compound & case & method & remark & result \\
\hline
Pca2_1 Hf$_{0.5}$Zr$_{0.5}$O$_2$ (011) slab in vacuum (12 cation layers) & P ∥ c, alt. Hf/Zr planes, 1×2 cell, 1 O²⁻ per 75 Å² relocated from (−) face to (+) face & r²SCAN+rVV10 & not checked against measurements; the bare film is only metastable & energy change from the bare film (per pair of charges put on the faces, negative if favorable) -3.611 eV; change in ionisation energy from the bare film (from the bulk band edge, mean of both faces) -0.12 eV \\
Pca2_1 ZrO$_2$ (011) slab in vacuum (8 cation layers) & c is the polar axis, positive surface N-doped and negative surface F-doped, each on 1 of its O sites per 38 Å² cell & HSE06 on r²SCAN+rVV10 geometries & not checked against measurements; the bare film is only metastable & energy change from the bare film (per pair of charges put on the faces, taking up HF and NH3 and giving off H2O, negative if favorable) 0.036 eV; change in ionisation energy from the bare film (from the bulk band edge, mean of both faces) 0.20 eV \\